Simulation summary

When CdHgSSe (R3m) (-4.5% biaxial strain in the (0001) plane) is calculated with PBEsol, the computed band gap is 0.00 eV.
We ran PBE+SOC on cubic SrHfO3 and found that its computed band gap is 3.58 eV. Measurements on it find a band gap of 6.1 eV (cubic perovskite).
When PbS (No. 225) (using the PbSe cell parameters) is calculated with GW (G0W0@PBE), the computed band gap is 1.06 eV. Experimentally, unstrained PbS (Fm-3m) has a band gap of 0.41 eV (bulk).
We ran PBEsol on RuRhCo2Al4 (No. 25) (+1.6% uniaxial deformation along [010]) and found that its computed band gap is 0.00 eV.